{"formula": "shorted metal-ferroelectric-metal structure of Pca2_1 HfO2(001) with Ti-terminated TiN(111) as top and bottom electrodes", "case": "8 cation planes thick, rock-salt TiN strained to fit the film, abrupt single-domain model, polarization counted from cubic fluorite, with 1/2 F added for each outermost cation at its top interface, polarized away from the top interface, planes counted from the interface that the polarization points away from", "xc": "r2SCAN+rVV10", "remark": "not checked against measurements", "density of states at the Fermi level in cation plane 1 [per eV per cation]": 0.088, "density of states at the Fermi level in cation plane 2 [per eV per cation]": 0.0077, "density of states at the Fermi level in cation plane 3 [per eV per cation]": 0.00032, "density of states at the Fermi level in cation plane 4 [per eV per cation]": 4e-05, "density of states at the Fermi level in cation plane 5 [per eV per cation]": 0.00010, "density of states at the Fermi level in cation plane 6 [per eV per cation]": 0.0013}
{"formula": "wurtzite-type AlN(0001) capacitor with Ni-terminated NiSi2(001) electrodes at zero bias", "case": "8 cation planes thick, fluorite-type NiSi2 strained to fit the film, abrupt single-domain model, polarized from bottom to top, with one N vacancy in the outermost layer at the bottom interface, one per 75 Å², neutral cell, planes counted from the interface that the polarization points away from", "xc": "r2SCAN+rVV10", "remark": "not checked against measurements; an electrode reconstructed", "density of states at the Fermi level in cation plane 1 [per eV per cation]": 0.0060, "density of states at the Fermi level in cation plane 2 [per eV per cation]": 0.00044, "density of states at the Fermi level in cation plane 3 [per eV per cation]": 4.4e-05, "density of states at the Fermi level in cation plane 4 [per eV per cation]": 8.1e-06, "density of states at the Fermi level in cation plane 5 [per eV per cation]": 3.7e-05, "density of states at the Fermi level in cation plane 6 [per eV per cation]": 0.00036}
{"formula": "a shorted capacitor of polar (Pca21) HfO2 (001) between RuAl(110) electrodes", "case": "8 cation planes thick, CsCl-type RuAl strained to fit the film, abrupt single-domain model, polarization counted from cubic fluorite, polarized from bottom to top, with one O moved from the film's outermost layer into the electrode at the bottom interface, one per 79 Å², neutral cell, planes counted from the interface that the polarization points away from", "xc": "r2SCAN+rVV10", "remark": "not checked against measurements", "density of states at the Fermi level in cation plane 1 [per eV per cation]": 0.065, "density of states at the Fermi level in cation plane 2 [per eV per cation]": 0.0029, "density of states at the Fermi level in cation plane 3 [per eV per cation]": 0.00021, "density of states at the Fermi level in cation plane 4 [per eV per cation]": 1.7e-05, "density of states at the Fermi level in cation plane 5 [per eV per cation]": 4.8e-05, "density of states at the Fermi level in cation plane 6 [per eV per cation]": 0.00057}
{"formula": "short-circuited Ru(0001)/Pca2_1-HfO2(111)/Ru(0001) heterostructure", "case": "6 cation planes thick, hcp Ru strained to fit the film, abrupt single-domain model, polarization counted from cubic fluorite, with 1/2 H added for each outermost cation at its top interface, polarized toward the top interface, planes counted from the interface that the polarization points away from", "xc": "r2SCAN+rVV10", "remark": "not checked against measurements", "density of states at the Fermi level in cation plane 1 [per eV per cation]": 0.10, "density of states at the Fermi level in cation plane 2 [per eV per cation]": 0.0052, "density of states at the Fermi level in cation plane 3 [per eV per cation]": 0.00026, "density of states at the Fermi level in cation plane 4 [per eV per cation]": 0.00019, "density of states at the Fermi level in cation plane 5 [per eV per cation]": 0.0045, "density of states at the Fermi level in cation plane 6 [per eV per cation]": 0.081}
{"formula": "SrNbO3(001)/wz-GaN(0001)/SrNbO3(001) heterostructure in short circuit with SrO electrode termination at both interfaces", "case": "8 cation planes thick, cubic perovskite SrNbO3 strained to fit the film, abrupt single-domain model, planes counted from the interface that the polarization points away from", "xc": "r2SCAN+rVV10", "remark": "not checked against measurements; an electrode reconstructed", "density of states at the Fermi level in cation plane 1 [per eV per cation]": 0.011, "density of states at the Fermi level in cation plane 2 [per eV per cation]": 0.0013, "density of states at the Fermi level in cation plane 3 [per eV per cation]": 9.9e-05, "density of states at the Fermi level in cation plane 4 [per eV per cation]": 3.7e-05, "density of states at the Fermi level in cation plane 5 [per eV per cation]": 0.00013, "density of states at the Fermi level in cation plane 6 [per eV per cation]": 0.00060}
{"formula": "metal-ferroelectric-metal stack of (111)-oriented Pca2_1 Hf0.5Zr0.5O2 and Ir(111) electrodes at zero bias", "case": "6 cation planes thick, ordered alloy, fcc Ir strained to fit the film, abrupt single-domain model, polarization counted from cubic fluorite, polarized from bottom to top, with one O vacancy just above cation plane 1 from the bottom (by its place in the cubic fluorite), on a site that is fourfold in the bulk, one per 45 Å², neutral cell, planes counted from the interface that the polarization points away from", "xc": "r2SCAN+rVV10", "remark": "not checked against measurements", "density of states at the Fermi level in cation plane 1 [per eV per cation]": 0.069, "density of states at the Fermi level in cation plane 2 [per eV per cation]": 0.0034, "density of states at the Fermi level in cation plane 3 [per eV per cation]": 0.00018, "density of states at the Fermi level in cation plane 4 [per eV per cation]": 0.00021, "density of states at the Fermi level in cation plane 5 [per eV per cation]": 0.0040, "density of states at the Fermi level in cation plane 6 [per eV per cation]": 0.073}
{"formula": "wurtzite-type Ga0.67Sc0.33N(0001) capacitor with C-terminated TaC(111) electrodes at zero bias", "case": "8 cation planes thick, ordered alloy with zigzag chains of the rarer cation, rock-salt TaC strained to fit the film, abrupt single-domain model, planes counted from the interface that the polarization points away from", "xc": "r2SCAN+rVV10", "remark": "not checked against measurements", "density of states at the Fermi level in cation plane 1 [per eV per cation]": 0.065, "density of states at the Fermi level in cation plane 2 [per eV per cation]": 0.0042, "density of states at the Fermi level in cation plane 3 [per eV per cation]": 0.00055, "density of states at the Fermi level in cation plane 4 [per eV per cation]": 7.5e-05, "density of states at the Fermi level in cation plane 5 [per eV per cation]": 6.5e-05, "density of states at the Fermi level in cation plane 6 [per eV per cation]": 0.00036}